First-principles data

At the LAK on r2SCAN geometries level, a Ga atom (bonded to 4 O; 3.87 Å from the defect) at an O vacancy holding one H (charge +1; as H on metal; the missing O was bonded to 1 In and 3 Ga; nearest metals Ga at 2.0 Å, Ga at 2.3 Å, Ga at 2.4 Å, In at 2.5 Å and Ga at 3.7 Å) in amorphous InGaZnO4 (remark: such values missed their lab check; a learned potential made the glass) shows a ⁷¹Ga quadrupolar coupling constant C_Q of -14.1 MHz.